Simulation summary

monoclinic Na4CuTeO6 [C2/c] / r2SCAN / mean electron mass: 8.00 electron masses
Ca2InVO6 [P21/c] / r2SCAN / mean electron mass: 3.20 electron masses
C18H16BrFO2 [P1] / r²SCAN+rVV10 / mean electron mass: 7.00 electron masses
tetragonal TmLuCu2O2Se2 [P4mm] / r2SCAN / mean electron mass: 0.25 electron masses
trigonal FrRb2Br3 [P-3m1] / r²SCAN+rVV10 / mean electron mass: 0.38 electron masses
SrZn2As2 [P-3m1] / r2SCAN / mean electron mass: 0.17 electron masses
RbTaI6 [F-43m] / r²SCAN+rVV10 / mean electron mass: 0.94 electron masses
monoclinic Nb2Te6I [P21/c] / r²SCAN+rVV10 / mean electron mass: 1.10 electron masses
monoclinic CsCdMnCl5 [C2/c] / r²SCAN+U+rVV10 / mean electron mass: 0.61 electron masses
MgV3O8 [Cm] / r²SCAN+U / mean electron mass: 4.00 electron masses
monoclinic MnSn3Br6Cl2 [C2/m] / r²SCAN+U+rVV10 / mean electron mass: 0.52 electron masses
triclinic C15H7F3N2OS [P-1] / r²SCAN+rVV10 / mean electron mass: 8.00 electron masses
Mn3Cr3Ti2O16 [P1] / r²SCAN+U / mean electron mass: 6.80 electron masses
orthorhombic FrRbAu2 [Amm2] / r2SCAN / mean electron mass: 0.22 electron masses
ZnC2S2O6F6 [R-3] / r²SCAN+rVV10 / mean electron mass: 1.60 electron masses
Sr6YSc(BO3)6 [R-3] / r2SCAN / mean electron mass: 5.30 electron masses
monoclinic Cd4GeSe6 [Cc] / r²SCAN+rVV10 / mean electron mass: 0.18 electron masses
rhombohedral Li4Tb3BiSe8 [R-3m] / r2SCAN / mean electron mass: 0.58 electron masses
rhombohedral Ho2SiI2 [R-3m] / r²SCAN+rVV10 / mean electron mass: 0.31 electron masses
monoclinic Cs4B2O5 [Cm] / r2SCAN / mean electron mass: 0.57 electron masses
orthorhombic Ac2IF5 [Immm] / r2SCAN / mean electron mass: 0.39 electron masses
orthorhombic Na4(AsO4)(OH) [Pnma] / r2SCAN / mean electron mass: 0.48 electron masses
tetragonal AgCuIn2Se4 [I-4] / r²SCAN+rVV10 / mean electron mass: 0.04 electron masses
MoO3 [P4/nmm] / r2SCAN / mean electron mass: 0.25 electron masses
cubic CaCu3O4 [Pm-3n] / r2SCAN / mean electron mass: 1.80 electron masses
Cs2HgWCl6 [R-3m] / r²SCAN+U+rVV10 / mean electron mass: 40.00 electron masses
orthorhombic Cs2AgVSe4 [Fddd] / r²SCAN+rVV10 / mean electron mass: 4.50 electron masses
Zn(H2SO4)2(HSO4)2 [P21/c] / r²SCAN+rVV10 / mean electron mass: 0.60 electron masses
trigonal LiAgMoCl6 [P-31c] / r²SCAN+U / mean electron mass: 3.10 electron masses
monoclinic Cs2CrP3O10 [P21/c] / r²SCAN+U / mean electron mass: 42.00 electron masses
monoclinic K3Sr2MoO6 [C2/m] / r²SCAN+U / mean electron mass: 7.10 electron masses
orthorhombic Ga2S3 [Imm2] / r2SCAN / mean electron mass: 0.28 electron masses